Calculated properties

Within DFT-r2SCAN, the WPt2Cu(110) surface (No. 123) (film thickness 7.8 Å) is found to have a workfunction of 5.01 eV.
the In3Se2(100) surface (No. 43) (film thickness 12.1 Å) was studied in DFT-PBEsol (remark: doubtful), where its workfunction equals 4.61 eV.
Within DFT-HSE06, a thin film exposing the (10-10) face of La2PdAl6 (about 10 Å thick, orientation given in the ordered crystal's axes, with gallium in place of the outermost aluminum) is found to have a workfunction of 3.05 eV.
The (110) surface of Ca4Mg (I4/m) (13.6 Å film) was studied in DFT (LDA), where its workfunction equals 2.91 eV.
A thin film exposing the (10-10) face of Sc3IrGa2Al3 (slab thickness of about 12 Å, surface indexed in the ordered cell) was studied in DFT-r2SCAN, where its workfunction equals 3.60 eV.
Within DFT-r2SCAN, the SrRuRhSi2(100) surface (No. 119) (film thickness 6.2 Å) is found to have a workfunction of 3.86 eV.
the VGe2(100) surface (No. 139) (film thickness 6.5 Å) was studied in DFT-HSE06, where its workfunction equals 4.60 eV.
the MgScIr2Ga2(11-20) surface (No. 164) (film thickness 8.7 Å) was studied in DFT-r2SCAN, where its workfunction equals 4.40 eV.
Within PBEsol+SOC, the (11-20) surface of Ni3Cu (R-3m) (3.7 Å film) is found to have a workfunction of 4.56 eV.
Within DFT-HSE06, the Sn2HgBi2(001) surface (No. 2) (film thickness 5.7 Å) is found to have a workfunction of 4.28 eV.
the L12 CrPt3(111) surface (No. 221) (film thickness 8.9 Å) was studied in DFT-r2SCAN (remark: doubtful), where its workfunction equals 5.19 eV.
the Y4CTe2(001) surface (No. 12) (film thickness 7.3 Å) was studied in DFT-r2SCAN, where its workfunction equals 2.73 eV.